r2SCAN meta-GGA predicts that lithium sodium tetraborate (NaLiB4O7) [Fdd2, no. 43] has a largest longitudinal e of 0.35 C/m², a largest longitudinal d of 11.4 pC/N, a largest shear d of 15.8 pC/N, a size of hydrostatic d of 2.8 pC/N, a largest longitudinal g of 186 mV m/N and a largest thickness coupling k2 of 2.9 %. r2SCAN meta-GGA predicts that HfOSe [P213, no. 198] has a largest longitudinal e of 0.45 C/m², a largest longitudinal d of 3.5 pC/N, a largest shear d of 6.0 pC/N, a size of hydrostatic d of 0.0 pC/N, a largest longitudinal g of 22.8 mV m/N and a largest thickness coupling k2 of 0.6 %. r²SCAN+rVV10 and r²SCAN predicts that β-copper(I) tetraiodomercurate(II) has a largest longitudinal e of 0.29 C/m², a largest longitudinal d of 10.7 pC/N, a largest shear d of 20.5 pC/N, a size of hydrostatic d of 0.0 pC/N, a largest longitudinal g of 124 mV m/N and a largest thickness coupling k2 of 2.3 %. r2SCAN meta-GGA predicts that Ba2BiO4 [C2, no. 5] has a largest longitudinal e of 0.20 C/m², a largest longitudinal d of 2.7 pC/N, a largest shear d of 3.3 pC/N, a size of hydrostatic d of 0.9 pC/N, a largest longitudinal g of 10.3 mV m/N and a largest thickness coupling k2 of 0.1 %. r²SCAN+rVV10 and r²SCAN predicts that lithium tartrate (C4H4Li2O6) [Cc, no. 9] has a largest longitudinal e of 0.46 C/m², a largest longitudinal d of 4.7 pC/N, a largest shear d of 9.7 pC/N, a size of hydrostatic d of 4.4 pC/N, a largest longitudinal g of 126 mV m/N and a largest thickness coupling k2 of 5.3 %. r2SCAN meta-GGA gives LuYO2(O2) [Cm, no. 8] a largest longitudinal e of 0.23 C/m², a largest longitudinal d of 3.1 pC/N, a largest shear d of 4.3 pC/N, a size of hydrostatic d of 0.3 pC/N, a largest longitudinal g of 30.9 mV m/N and a largest thickness coupling k2 of 0.3 %. r2SCAN meta-GGA predicts that α-quartz beryllium fluoride [P3121, no. 152] has a largest longitudinal e of 0.08 C/m², a largest longitudinal d of 2.2 pC/N, a largest shear d of 4.4 pC/N, a size of hydrostatic d of 0.0 pC/N, a largest longitudinal g of 71.3 mV m/N and a largest thickness coupling k2 of 0.4 %. r2SCAN meta-GGA gives cation-ordered wurtzite Zn3WN4 a largest longitudinal e of 0.62 C/m², a largest longitudinal d of 3.7 pC/N, a largest shear d of 5.1 pC/N, a size of hydrostatic d of 0.0 pC/N, a largest longitudinal g of 29.4 mV m/N and a largest thickness coupling k2 of 1.1 %. r2SCAN meta-GGA gives AgIn5S8 [F-43m] a largest longitudinal e of 0.16 C/m², a largest longitudinal d of 2.3 pC/N, a largest shear d of 4.0 pC/N, a size of hydrostatic d of 0.0 pC/N, a largest longitudinal g of 19.7 mV m/N and a largest thickness coupling k2 of 0.2 %. r²SCAN+rVV10 and r²SCAN gives Sr2Ca2BiSbO [I4mm] a largest longitudinal e of 0.37 C/m², a largest longitudinal d of 4.8 pC/N, a largest shear d of 4.6 pC/N, a size of hydrostatic d of 2.5 pC/N, a largest longitudinal g of 27.3 mV m/N and a largest thickness coupling k2 of 0.9 %. r2SCAN meta-GGA predicts that Rb2PbO3 [Cmc21, no. 36] has a largest longitudinal e of 0.39 C/m², a largest longitudinal d of 14.3 pC/N, a largest shear d of 32.9 pC/N, a size of hydrostatic d of 1.9 pC/N, a largest longitudinal g of 156 mV m/N and a largest thickness coupling k2 of 2.8 %. r2SCAN meta-GGA gives Sr3Ga3Ge2SbO14 [P321, no. 150] a largest longitudinal e of 0.38 C/m², a largest longitudinal d of 4.9 pC/N, a largest shear d of 9.7 pC/N, a size of hydrostatic d of 0.0 pC/N, a largest longitudinal g of 48.8 mV m/N and a largest thickness coupling k2 of 1.0 %.